{"compound": "rhombohedral YAlCO", "space_group": "#166", "method": "SevenNet-0 (machine-learned potential)", "elastic constant C44 [GPa]": 77.47, "Poisson's ratio (Hill average)": 0.290, "longitudinal speed of sound in a polycrystal [km/s]": 7.405, "transverse speed of sound in a polycrystal [km/s]": 4.030, "elastic Debye temperature [K]": 561.4}
{"compound": "trigonal Ga6As5Sb", "space_group": "#156", "system": "cell parameters taken from Al6As5Sb", "method": "MACE-MPA-0+D3(BJ) (machine-learned potential)", "elastic constant C44 [GPa]": 29.51, "Poisson's ratio (Hill average)": 0.296, "longitudinal speed of sound in a polycrystal [km/s]": 4.619, "transverse speed of sound in a polycrystal [km/s]": 2.485, "elastic Debye temperature [K]": 288.0}
{"compound": "ScTiMn2", "space_group": "P4/mmm", "method": "PET-OMat-S (machine-learned potential)", "elastic constant C44 [GPa]": 50.60, "Poisson's ratio (Hill average)": 0.296, "longitudinal speed of sound in a polycrystal [km/s]": 5.511, "transverse speed of sound in a polycrystal [km/s]": 2.967, "elastic Debye temperature [K]": 398.0}
{"compound": "hexagonal La2GaAl2Pb", "space_group": "#187", "method": "PET-MAD-S 1.6 (machine-learned potential)", "elastic constant C44 [GPa]": 42.22, "Poisson's ratio (Hill average)": 0.279, "longitudinal speed of sound in a polycrystal [km/s]": 4.195, "transverse speed of sound in a polycrystal [km/s]": 2.322, "elastic Debye temperature [K]": 260.3}
{"compound": "tetragonal Pt5ZnSi", "space_group": "#123", "method": "HSE", "elastic constant C44 [GPa]": 83.73, "Poisson's ratio (Hill average)": 0.344, "longitudinal speed of sound in a polycrystal [km/s]": 4.427, "transverse speed of sound in a polycrystal [km/s]": 2.158, "elastic Debye temperature [K]": 292.1}
{"compound": "PdAuBi2", "space_group": "P-3m1", "system": "at 2 GPa", "method": "SevenNet-l3i5 (machine-learned potential)", "elastic constant C44 [GPa]": 16.50, "Poisson's ratio (Hill average)": 0.434, "longitudinal speed of sound in a polycrystal [km/s]": 2.814, "transverse speed of sound in a polycrystal [km/s]": 0.962, "elastic Debye temperature [K]": 112.4}
{"compound": "P2Se3", "space_group": "P-3m1", "system": "on the lattice of As2Se3", "method": "rev-vdW-DF2", "elastic constant C44 [GPa]": 4.86, "Poisson's ratio (Hill average)": 0.181}
{"compound": "trigonal Cu2VAlO4", "space_group": "#164", "method": "CHGNet 0.3.0 (machine-learned potential)", "elastic constant C44 [GPa]": 14.57, "Poisson's ratio (Hill average)": 0.385, "longitudinal speed of sound in a polycrystal [km/s]": 5.966, "transverse speed of sound in a polycrystal [km/s]": 2.576, "elastic Debye temperature [K]": 390.5}
{"compound": "tetragonal Mg3Cd2ZnS6", "space_group": "#115", "method": "PET-MAD-S 1.6 (machine-learned potential)", "elastic constant C44 [GPa]": 29.99, "Poisson's ratio (Hill average)": 0.348, "longitudinal speed of sound in a polycrystal [km/s]": 5.161, "transverse speed of sound in a polycrystal [km/s]": 2.489, "elastic Debye temperature [K]": 293.1}
{"compound": "trigonal Hf4Ga2GeC", "space_group": "#164", "method": "SevenNet-l3i5 (machine-learned potential)", "elastic constant C44 [GPa]": 56.23, "Poisson's ratio (Hill average)": 0.354, "longitudinal speed of sound in a polycrystal [km/s]": 3.966, "transverse speed of sound in a polycrystal [km/s]": 1.887, "elastic Debye temperature [K]": 241.0}
{"compound": "hexagonal AmI3", "space_group": "#176", "method": "r²SCAN", "remark": "doubtful", "elastic constant C44 [GPa]": 14.66}
{"compound": "tetragonal Rh2CoIn", "space_group": "#139", "method": "SevenNet-l3i5 (machine-learned potential)", "remark": "doubtful: it relaxed to a cell whose proportions differ from the given one's by over 8%", "elastic constant C44 [GPa]": 71.69, "Poisson's ratio (Hill average)": 0.420, "longitudinal speed of sound in a polycrystal [km/s]": 4.232, "transverse speed of sound in a polycrystal [km/s]": 1.569, "elastic Debye temperature [K]": 215.2}
{"compound": "tetragonal ordered Mg0.5Cd0.5S0.5Te0.25Se0.25", "space_group": "#123", "method": "PET-MAD-S 1.6 (machine-learned potential)", "elastic constant C44 [GPa]": 32.98, "Poisson's ratio (Hill average)": 0.276, "longitudinal speed of sound in a polycrystal [km/s]": 4.719, "transverse speed of sound in a polycrystal [km/s]": 2.626, "elastic Debye temperature [K]": 310.1}
{"compound": "purple plague (AuAl2)", "space_group": "#225", "method": "r2SCAN+D4", "elastic constant C44 [GPa]": 58.30, "Poisson's ratio (Hill average)": 0.334, "longitudinal speed of sound in a polycrystal [km/s]": 4.868, "transverse speed of sound in a polycrystal [km/s]": 2.433, "elastic Debye temperature [K]": 310.7, "experimental value": "Debye temperature = 192 K (from 197Au recoil-free fraction, Mössbauer recoil-free fraction)"}
{"compound": "tetragonal Ba4Zr3O10", "space_group": "#139", "method": "rigid-ion Morse (force field)", "elastic constant C44 [GPa]": 45.70, "Poisson's ratio (Hill average)": 0.278, "longitudinal speed of sound in a polycrystal [km/s]": 6.274, "transverse speed of sound in a polycrystal [km/s]": 3.477, "elastic Debye temperature [K]": 460.4}
{"compound": "hexagonal Na3Sc3Ga2N6", "space_group": "#174", "method": "SevenNet-l3i5 (machine-learned potential)", "elastic constant C44 [GPa]": 47.68, "Poisson's ratio (Hill average)": 0.271, "longitudinal speed of sound in a polycrystal [km/s]": 6.125, "transverse speed of sound in a polycrystal [km/s]": 3.432, "elastic Debye temperature [K]": 474.1}
{"compound": "tetragonal ordered Sr2.5Ca0.5Al2", "space_group": "#123", "method": "PET-OMat-S (machine-learned potential)", "elastic constant C44 [GPa]": 21.16, "Poisson's ratio (Hill average)": 0.246, "longitudinal speed of sound in a polycrystal [km/s]": 3.759, "transverse speed of sound in a polycrystal [km/s]": 2.182, "elastic Debye temperature [K]": 221.8}
{"compound": "Pt2Al", "space_group": "P63/mmc", "method": "PET-OMat-S (machine-learned potential)", "elastic constant C44 [GPa]": 35.56, "Poisson's ratio (Hill average)": 0.406, "longitudinal speed of sound in a polycrystal [km/s]": 4.056, "transverse speed of sound in a polycrystal [km/s]": 1.613, "elastic Debye temperature [K]": 220.3}
{"compound": "rhombohedral In3GaBSb5", "space_group": "#160", "method": "PET-OMat-S (machine-learned potential)", "elastic constant C44 [GPa]": 19.36, "Poisson's ratio (Hill average)": 0.305, "Vickers hardness (empirical estimate) [GPa]": 2.907, "longitudinal speed of sound in a polycrystal [km/s]": 3.545, "transverse speed of sound in a polycrystal [km/s]": 1.878, "elastic Debye temperature [K]": 198.0}
{"compound": "rhombohedral MnPt2Al4", "space_group": "#166", "method": "SevenNet-0 (machine-learned potential)", "elastic constant C44 [GPa]": 33.43, "Poisson's ratio (Hill average)": 0.359, "longitudinal speed of sound in a polycrystal [km/s]": 4.773, "transverse speed of sound in a polycrystal [km/s]": 2.240, "elastic Debye temperature [K]": 302.3}
{"compound": "tetragonal ordered Li0.5Na0.5AlSe2", "space_group": "#121", "system": "cell parameters taken from LiAgAl2Se4", "method": "PET-MAD-S 1.6 (machine-learned potential)", "elastic constant C44 [GPa]": 8.00, "Poisson's ratio (Hill average)": 0.374, "longitudinal speed of sound in a polycrystal [km/s]": 4.303, "transverse speed of sound in a polycrystal [km/s]": 1.932, "elastic Debye temperature [K]": 225.8}
{"compound": "In2Ga2PSb3", "space_group": "P3m1", "method": "PET-OMat-S (machine-learned potential)", "elastic constant C44 [GPa]": 18.43, "Poisson's ratio (Hill average)": 0.299, "Vickers hardness (empirical estimate) [GPa]": 2.954, "longitudinal speed of sound in a polycrystal [km/s]": 3.647, "transverse speed of sound in a polycrystal [km/s]": 1.952, "elastic Debye temperature [K]": 206.8}
{"compound": "tetragonal RuAl5", "space_group": "#123", "method": "PET-OMat-S (machine-learned potential)", "elastic constant C44 [GPa]": 37.91, "Poisson's ratio (Hill average)": 0.349, "longitudinal speed of sound in a polycrystal [km/s]": 5.553, "transverse speed of sound in a polycrystal [km/s]": 2.672, "elastic Debye temperature [K]": 358.1}
{"compound": "cubic CaLa2O4", "space_group": "#227", "method": "GGA-PBEsol", "elastic constant C44 [GPa]": 40.24, "Poisson's ratio (Hill average)": 0.333, "longitudinal speed of sound in a polycrystal [km/s]": 5.393, "transverse speed of sound in a polycrystal [km/s]": 2.696, "elastic Debye temperature [K]": 342.2}
{"compound": "trigonal Sc2H2ClBr3", "space_group": "#156", "method": "PET-MAD-S 1.6+D3(BJ) (machine-learned potential)", "elastic constant C44 [GPa]": 8.63, "Poisson's ratio (Hill average)": 0.240}
{"compound": "tetragonal Zr5Se4", "space_group": "#87", "method": "MACE-MPA-0 (machine-learned potential)", "elastic constant C44 [GPa]": 42.69, "Poisson's ratio (Hill average)": 0.295, "longitudinal speed of sound in a polycrystal [km/s]": 4.670, "transverse speed of sound in a polycrystal [km/s]": 2.520, "elastic Debye temperature [K]": 297.3}
{"compound": "rhombohedral Ag2ZrCl6", "space_group": "#148", "method": "PET-MAD-S 1.6+D3(BJ) (machine-learned potential)", "elastic constant C44 [GPa]": 6.99, "Poisson's ratio (Hill average)": 0.351, "longitudinal speed of sound in a polycrystal [km/s]": 2.783, "transverse speed of sound in a polycrystal [km/s]": 1.333, "elastic Debye temperature [K]": 153.8}
{"compound": "hexagonal La2S2HF", "space_group": "#187", "method": "PET-MAD-S 1.6+D3(BJ) (machine-learned potential)", "elastic constant C44 [GPa]": 42.75, "Poisson's ratio (Hill average)": 0.276, "longitudinal speed of sound in a polycrystal [km/s]": 5.141, "transverse speed of sound in a polycrystal [km/s]": 2.861, "elastic Debye temperature [K]": 357.5}
{"compound": "tetragonal SrAg2F8", "space_group": "#97", "method": "PET-MAD-S 1.6 (machine-learned potential)", "elastic constant C44 [GPa]": 10.13, "Poisson's ratio (Hill average)": 0.349, "longitudinal speed of sound in a polycrystal [km/s]": 3.255, "transverse speed of sound in a polycrystal [km/s]": 1.566, "elastic Debye temperature [K]": 208.0}
{"compound": "trigonal Sn5C3Ge2", "space_group": "#156", "method": "PET-MAD-S 1.6 (machine-learned potential)", "elastic constant C44 [GPa]": 37.40, "Poisson's ratio (Hill average)": 0.279, "Vickers hardness (empirical estimate) [GPa]": 6.331, "longitudinal speed of sound in a polycrystal [km/s]": 4.667, "transverse speed of sound in a polycrystal [km/s]": 2.582, "elastic Debye temperature [K]": 313.2}
{"compound": "FeNi4Zn2Sn", "space_group": "P4/mmm", "method": "GGA-PBEsol", "remark": "not the ground state", "elastic constant C44 [GPa]": 100.4, "Poisson's ratio (Hill average)": 0.400, "longitudinal speed of sound in a polycrystal [km/s]": 4.892, "transverse speed of sound in a polycrystal [km/s]": 2.001, "elastic Debye temperature [K]": 292.2}
{"compound": "ScMnGe", "space_group": "P4/nmm", "method": "GGA-PBEsol", "elastic constant C44 [GPa]": 63.73, "Poisson's ratio (Hill average)": 0.265, "longitudinal speed of sound in a polycrystal [km/s]": 5.871, "transverse speed of sound in a polycrystal [km/s]": 3.320, "elastic Debye temperature [K]": 435.8}